formula; case; theory; remark; zero-point correction to the reaction energy [eV]
(001)-(2×1) surface of Si, clean away from the reaction site; "reaction Ge2H5* → GeH2* + GeH3* (decomposition of an adsorbed fragment; the group's GeH3 moves to a surface Si atom that is two bonds from its site, and its Ge atom bonds to a surface Si atom that is three or more bonds from its site) at the two atoms of one dimer (Si-Ge2H5 and Si-H), 2.36 nm² cell"; r2SCAN+rVV10; "other bonds change too; the surface rearranged as it relaxed"; 0.01